DFT results

Within HSE, neutral Hg on the Cd site (site 4 of 5) in Cd$_{5}$Hg$_{2}$ZnS$_{8}$ (space group P1) (32-atom cell, from the pure elements) is found to have an E$_{f}$ of 1.1 eV. Within r²SCAN, neutral Ti on the Hf site in Hf$_{3}$Ti$_{4}$TaN$_{8}$ (space group R$\bar{3}$m) (32-atom cell, from the pure elements) (remark: doubtful) is found to have an E$_{f}$ of -0.2 eV. Neutral Sn on the Y site in Y$_{4}$Sn$_{3}$ (space group I$\bar{4}$3d) (28-atom cell, Y-rich) was studied in r2SCAN+SOC (remark: doubtful: it includes the strain energy of another functional's geometry), where its E$_{f}$ equals 4.4 eV. A neutral Li interstitial in Cd3Zn2S3Se2 (space group Imm2) (30-atom cell, from the pure elements) was studied in PET-OMAD-S (machine-learned potential), where its E$_{f}$ equals -0.7 eV. A neutral Ga vacancy in Mg3Ga (space group P-6m2) (48-atom cell, Mg-rich) was studied in MS0 (remark: doubtful: it includes the strain energy of another functional's geometry), where its E$_{f}$ equals 0.1 eV. Within vdW-DF2, the neutral Zn vacancy in ZrZnGa$_{2}$ (space group P4/mmm) (32-atom cell, from the pure elements) (remark: doubtful: it includes the strain energy of another functional's geometry) is found to have an E$_{f}$ of -0.3 eV. The neutral As vacancy (next to 4 Ga) in In$_{3}$Ga$_{2}$As$_{2}$Sb$_{3}$ (space group Imm2) (30-atom cell, from the pure elements) was studied in MACE-MPA-0 (machine-learned potential), where its E$_{f}$ equals 2.3 eV. Within r2SCAN+SOC, a neutral Ga vacancy in Ta4Ga2N (space group Pbam) (28-atom cell, from the pure elements) (remark: doubtful: it includes the strain energy of another functional's geometry) is found to have an E$_{f}$ of 3.3 eV. Neutral Rb on the Au site in RbMgAuTe$_{2}$ (space group C2/m) (30-atom cell, from the pure elements) was studied in MACE-MPA-0 (machine-learned potential), where its E$_{f}$ equals -0.9 eV. Within r²SCAN, the neutral Se vacancy (next to 2 Cd, 1 Mg and 1 Zn) in MgCdZnSe$_{3}$ (space group Cm) (36-atom cell, from the pure elements) is found to have an E$_{f}$ of 3.2 eV. A neutral Rb interstitial in RbFeGaF6 (space group P312) (27-atom cell, from the pure elements) was studied in r²SCAN, where its E$_{f}$ equals 0.2 eV. Within vdW-DF2, the neutral B vacancy in Ga$_{4}$BAs$_{4}$Sb (space group R3m) (40-atom cell, from the pure elements) is found to have an E$_{f}$ of -0.9 eV.